DFT results

compound & space group & case & method & result & experiment \\
\hline
monoclinic Li$_2$NiFe$_3$F$_{12}$ & P2 & - & r²SCAN+U & density 3.93 g/cm³ & - \\
tetragonal Eu$_2$Nb$_5$O$_9$ & P4/mmm & - & DFT (r2SCAN) & energy of formation -2.76 eV/atom & - \\
AgPt2O5 & C2/c & - & DFT (r2SCAN) & volume 12.1 Å³/atom & - \\
RbAuBr4 & C2/c & - & r²SCAN+rVV10 & density 5.11 g/cm³; cohesive energy 2.62 eV/atom & RbAuBr4 (phase not stated): density 4.92 g/cm³ (pycnometry) \\
hexagonal La$_5$Bi$_3$I & P6$_3$/mcm & - & DFT (PBE) & density 8.09 g/cm³; energy above competing phases -3 meV/atom; cohesive energy 4.33 eV/atom; states at Fermi level 0.70 per eV per atom & - \\
Fr2CuVS4 & Fddd & - & r²SCAN+rVV10 & energy of formation -1.21 eV/atom & - \\
L21 Ni$_2$FeGa & - & - & DFT (r2SCAN) & theoretical band gap 0.00 eV & - \\
Ag2TaNbO6 & P21/c & - & DFT (r2SCAN) & energy of formation -2.15 eV/atom & - \\
orthorhombic MnNbF$_8$ & Cmmm & - & r²SCAN+U+rVV10 & volume 12.3 Å³/atom & - \\
YCrS3 & Pnma & - & DFT (r2SCAN) & largest atomic moment 2.73 μB; magnetisation 0.37 T; lead of parallel spins over the best other order 1 meV per magnetic atom & - \\
CoMnF6 & P2/c & - & r²SCAN+U & spin polarisation of a current along its best direction 0.0 %; largest altermagnetic splitting 0.00 eV; mean altermagnetic splitting 0.000 eV; lead of the best altermagnetic order over the best other -7.0 meV per magnetic atom & - \\
orthorhombic CsTaS$_3$ & Pnma & - & hybrid DFT (HSE06) & theoretical least direct gap 1.95 eV & - \\
monoclinic NaAgHgO$_2$ & Cc & - & r²SCAN+rVV10 & net moment 0.00 μB/atom & - \\
orthorhombic ScCoSi$_3$ & Cmmm & - & DFT (r2SCAN) & energy of formation -0.57 eV/atom & - \\
As3PO2S4 & P21/m & - & r²SCAN+D4 & energy of formation -0.63 eV/atom & - \\
BaVO3 & P63/mmc & - & DFT (r2SCAN) & energy of formation -2.98 eV/atom & - \\
hexagonal NaTlS$_2$ & P6$_3$/mmc & - & DFT (r2SCAN) & energy above competing phases 33 meV/atom & - \\
Th4SnI4 & Ibam & - & r²SCAN+rVV10 & theoretical band gap 0.00 eV & - \\
LiBaF3 & P63/mmc & - & DFT (r2SCAN) & electronic permittivity by r2SCAN 2.49 & - \\
monoclinic silver antimony disulfide & Cc & - & DFT (r2SCAN) & net moment 0.00 μB/atom & - \\
Ag2Se & Pn-3m & - & DFT (PBE) & energy of formation -0.01 eV/atom & Ag2Se (P212121): formation enthalpy -9 kcal/mol (298 K) \\
MoP & P-6m2 & - & DFT (r2SCAN) & net moment 0.00 μB/atom & - \\
alpha-manganese monosulfide & Fm$\bar{3}$m & double counting: fixed, kelvin: 600 & PBEsol+DMFT at 600 K with a fixed double counting, paramagnetic & paramagnet's largest lasting local moment along one axis by DMFT 4.5 μB; largest instantaneous local moment along one axis by DMFT 4.56 μB & - \\
monoclinic NiPS & P2$_1$ & - & DFT (r2SCAN) & energy of formation -0.42 eV/atom & - \\